Computed values

compound & space group & system & method & result \\
\hline
wolframite NiWO4 & - & -0.75% biaxial strain in the (001) plane & r2SCAN & distance from Ni to its farthest first-shell neighbor 2.047 angstrom; strain perpendicular to the (001) plane 0.565 % \\
Ni2GeSi & Pmc21 & -2.4% biaxial strain in the (001) plane & PBEsol & distance from Ni to its farthest first-shell neighbor 2.776 angstrom; strain perpendicular to the (001) plane 3.054 % \\
MnCoNi2 & Pmm2 & -1.5% biaxial strain in the (001) plane & PBEsol & distance from Ni to its farthest first-shell neighbor 2.491 angstrom; strain perpendicular to the (001) plane 1.589 % \\
MnFe2Ni9 & Cmmm & +1.5% biaxial strain in the (100) plane & PBEsol & distance from Ni to its farthest first-shell neighbor 2.549 angstrom; strain perpendicular to the (100) plane -0.955 % \\